Nb substituting for Ca in CaCuO2 (P4/mmm) (1 in 8) was studied in DFT-HSE06 (remark: doubtful: this method may have relaxed the cell to another structure than the given one), where its ΔE_sub equals -0.55 eV.
Within mBEEF, Nb substituting for Hf (site 1 of 3) in HfTaC2 (P3m1) (1 in 9) (remark: doubtful: it includes the strain energy of another functional's geometry) is found to have a ΔE_sub of 0.95 eV.
The Cr_Nb defect in ZrNbTe4 (P-3m1) (1 in 4) was studied in PET-OMat-S (machine-learned potential) (remark: doubtful: it includes the strain energy of another functional's geometry), where its ΔE_sub equals 0.84 eV.
Within MS-B86bl, the Te_Sb defect (next to 1 Al and 3 In) in InAl5P4Sb2 (P3m1) (1 in 6) (remark: doubtful: it includes the strain energy of another functional's geometry) is found to have a ΔE_sub of 0.03 eV.
Ta substituting for Zr in BaZrO3 (Imma) (1 in 8) was studied in MACE-MPA-0 (machine-learned potential), where its ΔE_sub equals 0.97 eV.
The Ta_Hf defect in HfPdSi (Pnma) (1 in 16) was studied in SG4 (remark: doubtful: it includes the strain energy of another functional's geometry), where its ΔE_sub equals 1.11 eV.
As substituting for O (site 8 of 8) in SiO2 (C2/m) (1 in 24) was studied in SCAN+rVV10 (remark: doubtful: it includes the strain energy of another functional's geometry), where its ΔE_sub equals 6.56 eV.
The Al_Ge defect in IrNiGe2Si2 (R-3m) (1 in 8) was studied in DFT-PBEsol, where its ΔE_sub equals -0.77 eV.